Compound  System  Functional  Remark  Result
near-interface N_O in an a-SiO2/a-InGaZnO4 stack  1.1 Å into the amorphous InGaZnO4 from interface 2  TASK  one site in one model; a metastable level in HSE06; the glass itself may hold the carrier; includes a wider rearrangement of the stack; the same calculation in HSE06 missed its lab check  transition level above valence band of amorphous InGaZnO4 (+2/+1) 0.60 eV
V_O–N complex near the a-Al2O3/a-InGaZnO4 interface  6.4 Å into the amorphous InGaZnO4 from interface 1  HISS  one site in one model; the passivant doesn't stay bonded at the defect; includes a wider rearrangement of the stack; an unsure charge correction; its depth differs with its charge; the same calculation in HSE06 missed its lab check  transition level above valence band of amorphous InGaZnO4 (+5/+3) 1.75 eV